Simulation summary

Compound  Space group  System  Functional  Remark  Volume change [%]
yttrium carbide Y$_2$C  R$\bar{3}$m  at 4.5 GPa  DFT (PBEsol)  -  -6.275
D022 TiAl$_3$  -  at 6 GPa  DFT (PBEsol)  -  -4.761
tetragonal PtS  -  at 5 GPa  DFT (PBEsol)  -  -3.305
ilmenite MgTiO$_3$  -  at 5 GPa  DFT (PBEsol)  -  -2.697
graphite (C)  P6$_3$/mmc  at 4 GPa  rev-vdW-DF2  -  -6.853
Ti  P6/mmm  at 4 GPa  DFT (PBEsol)  -  -3.113
hexagonal La$_2$O$_2$S  P$\bar{3}$m1  at 6 GPa  DFT (PBEsol)  -  -4.854
KNa2CuO2  I4mm  at 12 GPa  r2SCAN meta-GGA  -  -18.58
δ-Al$_3$Ni$_2$  -  at 6 GPa  DFT (PBEsol)  -  -3.799
Ti$_2$InC MAX phase  -  at 7.5 GPa  DFT (PBEsol)  -  -4.704
rutile ZnF$_2$  -  at 6 GPa  DFT (PBEsol)  -  -4.689
γ-TiAl  P4/mmm  at 4 GPa  DFT (PBEsol)  -  -3.077
hexagonal-diamond Ge  -  at 6 GPa  DFT (PBEsol)  -  -7.222
wurtzite AlN  P63mc  at 6 GPa  DFT (PBEsol)  -  -2.778
delafossite CuGaO$_2$  R$\bar{3}$m  at 15 GPa  DFT (PBEsol)  -  -7.718
gallium nitride GaN  -  at 6 GPa  DFT (PBEsol)  -  -2.898
delafossite CuAlO$_2$  R$\bar{3}$m  at 4 GPa  DFT (PBEsol)  -  -2.187
beta-PbO2  P42/mnm  at 6 GPa  r2SCAN meta-GGA  -  -3.910
ZrNCl  R$\bar{3}$m  at 3 GPa  PBE+D3(BJ)  -  -5.106
NaSbF$_6$  Fm$\bar{3}$m  at 1.5 GPa  r2SCAN meta-GGA  doubtful  -4.369
MgZnSSe  P3m1  at 3 GPa  DFT (PBEsol)  -  -4.451
hexagonal TiB$_2$  -  at 3 GPa  DFT (PBEsol)  -  -1.109
WC-type MoP  -  at 4 GPa  DFT (PBEsol)  -  -1.640
γ-CuTi-type ZrAg  -  at 3 GPa  DFT (PBEsol)  -  -2.309
delafossite LaCuO$_2$  -  at 4 GPa  r2SCAN meta-GGA  -  -3.386
zinc oxide ZnO  -  at 2.5 GPa  DFT (PBEsol)  -  -1.616
D022 NbAl$_3$  -  at 5 GPa  DFT (PBEsol)  -  -3.436
alpha-rhombohedral B  -  at 2.5 GPa  DFT (PBEsol)  -  -1.108
A-La$_2$O$_3$  -  at 10 GPa  DFT (PBEsol)  -  -7.208
gallium aluminum nitride GaAlN$_2$  R3m  at 3 GPa  DFT (PBEsol)  -  -1.475
NiAs-type SnCu  P63/mmc  at 6 GPa  DFT (PBEsol)  -  -5.490
calcium zinc antimonide CaZn$_2$Sb$_2$  P$\bar{3}$m1  at 1.5 GPa  r2SCAN meta-GGA  -  -2.800